DFT results

t-HfO₂:Tm (P42/nmc) with 6.25% Tm on the cation sublattice and 1.56% charge-compensating V_O on the O sublattice, stress-free, one quasi-random Hf30Tm2O63 cell
functional: HSE06 on r2SCAN+rVV10 geometries
remark: not checked against measurements; 4f levels left out
highest occupied energy level vs. that of the polar Pca2_1 polymorph, aligned on the anions: -0.09 eV
lowest unoccupied level relative to that of the polar Pca21 phase, aligned at the anions: 1.02 eV

tetragonal ZrO₂:Zn,W (P42/nmc, 6.25% Zn and 6.25% W relative to all cations), stress-free, one quasi-random Zr28Zn2W2O64 cell
functional: HSE06 on r2SCAN+rVV10 geometries
remark: not checked against measurements
highest occupied energy level vs. that of the polar Pca2_1 polymorph, aligned on the anions: -0.15 eV
lowest unoccupied level relative to that of the polar Pca21 phase, aligned at the anions: 0.15 eV

(Ga, P) co-doped monoclinic Hf₀.₅Zr₀.₅O₂ (P21/c) with 3.12% Ga and 3.12% P on the cation sites, stress-free, one quasi-random Hf15Zr15GaPO64 cell
functional: HSE06 on r2SCAN+rVV10 geometries
remark: not checked against measurements
highest occupied energy level vs. that of the polar Pca2_1 polymorph, aligned on the anions: 0.02 eV
lowest unoccupied level relative to that of the polar Pca21 phase, aligned at the anions: -0.13 eV